At the PBE level, La₂AlLuO₆ (#156) shows a hole mass (harmonic mean over directions) of 2.529 m_e.